First-principles data

- tetragonal LiCaB<sub>9</sub> [#123]: DD-r²SCANH calculated E<sub>g</sub> 0.83 eV
- trigonal Ru<sub>2</sub>PtSn<sub>6</sub>(0001) [#164]: r2SCAN vacuum work function 4.37 eV
- orthorhombic nickel rhodite [#74]: r²SCAN+U largest atom-resolved magnetic moment 1.63 μB, saturation magnetization 0.00 T, ferromagnetic stabilization energy relative to the lowest competing magnetic order -5 meV per magnetic atom
- KTl3Cr2V2F12 [P-4m2], (110) surface: r2SCAN (remark: may be polar) specific surface energy 0.54 J m⁻²